Computed values

## Sr2NiSi3 (P-62m), on the lattice of Ba2NiSi3
r2SCAN meta-GGA results
average DOS within approximately ±0.4 eV of the Fermi level: 0.321 states/eV per atom

## Rh<sub>2</sub>SrSi<sub>2</sub> (I4/mmm)
HSE06 hybrid DFT results
average DOS within approximately ±0.4 eV of the Fermi level: 0.235 states/eV per atom

## AlMn<sub>2</sub>Si (I4/mmm), in the ferromagnetic phase
DFT-LDA results
average DOS within approximately ±0.4 eV of the Fermi level: 0.729 states/eV per atom
spin polarisation in the vicinity of the Fermi level: -36.67 %
largest atomic spin magnetic moment: 1.869 μ_B

## IrRu<sub>2</sub>Ti<sub>3</sub> (I4/mmm)
r2SCAN meta-GGA results
average DOS within approximately ±0.4 eV of the Fermi level: 0.869 states/eV per atom

## spinel Ni<sub>2</sub>MgO<sub>4</sub>
GGA-PBEsol results
average DOS within approximately ±0.4 eV of the Fermi level: 0.524 states/eV per atom
spin polarisation in the vicinity of the Fermi level: 90.89 %
largest atomic spin magnetic moment: 0.773 μ_B

## AlGa<sub>5</sub>N<sub>3</sub>As<sub>3</sub> (P3m1)
HSE06 hybrid DFT results
average DOS within approximately ±0.4 eV of the Fermi level: 0.045 states/eV per atom

## Ni<sub>3</sub>CoSi<sub>8</sub> (Cmmm), +1.5% (010) biaxial strain
DFT-LDA results
average DOS within approximately ±0.4 eV of the Fermi level: 0.207 states/eV per atom

## Al<sub>6</sub>Ag<sub>3</sub>Ni<sub>2</sub>Co (Pm)
HSE06 hybrid DFT results
average DOS within approximately ±0.4 eV of the Fermi level: 0.209 states/eV per atom
spin polarisation in the vicinity of the Fermi level: -9.85 %
largest atomic spin magnetic moment: 1.396 μ_B

## InW<sub>3</sub>O<sub>9</sub> (P6mm)
r2SCAN meta-GGA results
average DOS within approximately ±0.4 eV of the Fermi level: 0.164 states/eV per atom

## Ni<sub>9</sub>Co<sub>2</sub>Fe (P4/mmm), pressure: 2 GPa
r2SCAN meta-GGA results
average DOS within approximately ±0.4 eV of the Fermi level: 0.949 states/eV per atom
spin polarisation in the vicinity of the Fermi level: -70.90 %
largest atomic spin magnetic moment: 3.179 μ_B
μ<sub>orb</sub> of the most magnetic element: 0.052 μ_B

## Ga<sub>2</sub>Mo (P6<sub>2</sub>22), +0.75% (0001) biaxial strain
r2SCAN meta-GGA results
average DOS within approximately ±0.4 eV of the Fermi level: 0.381 states/eV per atom
E<sub>strained</sub> − E<sub>unstrained</sub>: 1.896 meV/atom
avg. in-plane stress (+ = tension): 2.458 GPa

## Au<sub>3</sub>Pd<sub>4</sub>V (Fmmm), -2% (001) biaxial strain
GGA-PBEsol results
average DOS within approximately ±0.4 eV of the Fermi level: 0.779 states/eV per atom
largest atomic spin magnetic moment: 1.288 μ_B
avg. in-plane stress (+ = tension): -4.119 GPa

## Y4Ir7Pb6 (Im-3m), on the lattice of Y4Ir7Ge6
r²SCAN+SOC results
average DOS within approximately ±0.4 eV of the Fermi level: 0.329 states/eV per atom

## Mo<sub>3</sub>TiSe<sub>6</sub>Te<sub>2</sub> (Imm2), +2.25% (010) biaxial strain
r²SCAN+D3(BJ) results
average DOS within approximately ±0.4 eV of the Fermi level: 0.389 states/eV per atom
E<sub>strained</sub> − E<sub>unstrained</sub>: 11.35 meV/atom
avg. in-plane stress (+ = tension): 3.756 GPa

## V<sub>2</sub>Ta<sub>2</sub>NiCo<sub>6</sub> (P3m1), -4.5% (0001) biaxial strain
HSE06 hybrid DFT results
average DOS within approximately ±0.4 eV of the Fermi level: 0.373 states/eV per atom

## Cu<sub>2</sub>SrO<sub>3</sub> (Pmmn)
MS1 results
average DOS within approximately ±0.4 eV of the Fermi level: 0.293 states/eV per atom

## Sc<sub>5</sub>Ge<sub>3</sub> (P6<sub>3</sub>/mcm), ε = +2.4% along [1-100], all other strain components zero
r2SCAN meta-GGA results
average DOS within approximately ±0.4 eV of the Fermi level: 0.603 states/eV per atom
E<sub>strained</sub> − E<sub>unstrained</sub>: 7.264 meV/atom
tension-positive uniaxial stress: 4.663 GPa

## HfTiVTa₂C₅ (Pm, No. 6), (001) plane strained biaxially by +2.4%, remaining dimensions unchanged
TM results
average DOS within approximately ±0.4 eV of the Fermi level: 0.338 states/eV per atom

## IrGe<sub>4</sub> (P3<sub>1</sub>21), -1.5% (0001) biaxial strain
HSE06 hybrid DFT results
average DOS within approximately ±0.4 eV of the Fermi level: 0.178 states/eV per atom
E<sub>strained</sub> − E<sub>unstrained</sub>: 6.356 meV/atom
avg. in-plane stress (+ = tension): -3.915 GPa

## Sn<sub>2</sub>TiNbSe<sub>8</sub> (C2/m)
HSE06 hybrid DFT results
average DOS within approximately ±0.4 eV of the Fermi level: 0.263 states/eV per atom

## VWTa<sub>2</sub>Te<sub>8</sub> (P3m1)
rev-vdW-DF2 results
remark: doubtful
average DOS within approximately ±0.4 eV of the Fermi level: 0.560 states/eV per atom

## Cu<sub>3</sub>PtY<sub>2</sub>La<sub>2</sub> (Pmm2), Pmm2 configuration, 75% heteroatomic pairs
GGA-PBEsol results
average DOS within approximately ±0.4 eV of the Fermi level: 0.866 states/eV per atom

## Ni<sub>2</sub>YbO<sub>4</sub> (C2/m)
GGA-PBEsol results
average DOS within approximately ±0.4 eV of the Fermi level: 0.835 states/eV per atom

## Hf2Pt2Se5Te3 (Pm)
optB88-vdW results
average DOS within approximately ±0.4 eV of the Fermi level: 0.263 states/eV per atom

## Pt<sub>4</sub>UB (P6/mmm), +1.5% biaxial strain parallel to (11-20), zero out-of-plane strain
rMS-RPBEl results
remark: doubtful: the cells may be in different spin or electronic states, so their differences needn't come from the stated change
average DOS within approximately ±0.4 eV of the Fermi level: 0.923 states/eV per atom
spin polarisation in the vicinity of the Fermi level: 63.46 %
largest atomic spin magnetic moment: 2.236 μ_B

## PdSiTe (Pca2<sub>1</sub>), +3% biaxial strain parallel to (100), zero out-of-plane strain
GGA-PBEsol results
remark: doubtful: the average over energy may be far from the value at the Fermi level itself, and can even change the other way
average DOS within approximately ±0.4 eV of the Fermi level: 0.239 states/eV per atom

## Pb<sub>5</sub>GaMn<sub>6</sub>Zr (P-6m2), same cell size and shape as ZrMn<sub>6</sub>GaGe<sub>5</sub>
HSE06 hybrid DFT results
average DOS within approximately ±0.4 eV of the Fermi level: 0.343 states/eV per atom
spin polarisation in the vicinity of the Fermi level: -31.83 %
largest atomic spin magnetic moment: 3.876 μ_B

## In<sub>2</sub>Pt<sub>12</sub>ZrHf (I4/mmm)
WC results
average DOS within approximately ±0.4 eV of the Fermi level: 0.490 states/eV per atom

## Co<sub>5</sub>B<sub>2</sub> (C2/c)
vdW-DF results
average DOS within approximately ±0.4 eV of the Fermi level: 1.042 states/eV per atom
spin polarisation in the vicinity of the Fermi level: -54.20 %
largest atomic spin magnetic moment: 1.127 μ_B

## PdRu6Sn4 (P3m1)
GGA-PBEsol results
average DOS within approximately ±0.4 eV of the Fermi level: 0.998 states/eV per atom
spin polarisation in the vicinity of the Fermi level: -4.75 %
largest atomic spin magnetic moment: 0.516 μ_B

## Fe<sub>8</sub>TiHf<sub>3</sub> (R3m), +1.5% (10-10) biaxial strain
GGA-PBEsol results
remark: doubtful
average DOS within approximately ±0.4 eV of the Fermi level: 0.939 states/eV per atom
spin polarisation in the vicinity of the Fermi level: -11.23 %
largest atomic spin magnetic moment: 1.813 μ_B
E<sub>strained</sub> − E<sub>unstrained</sub>: 5.947 meV/atom
avg. in-plane stress (+ = tension): 4.664 GPa

## Ti<sub>2</sub>VSi<sub>3</sub>C<sub>6</sub> (P3m1), ε = +2% along [11-20], all other strain components zero
optB88-vdW results
average DOS within approximately ±0.4 eV of the Fermi level: 0.320 states/eV per atom